{"formula": "oxygen interstitial close to the amorphous Al2O3/amorphous In3GaZn2O8 interface", "case": "1.3 Å into the amorphous Al2O3 from interface 1, bonded to 2 O at charge +2, bonded to 3 Al at charge -2", "xc": "HISS", "remark": "one site in one model; includes a wider rearrangement of the stack; not converged with the cell's size; the same calculation in HSE06 missed its lab check", "thermodynamic charge-state transition energy (+1/0) measured from the valence band top of amorphous In3GaZn2O8 [eV]": 2.01}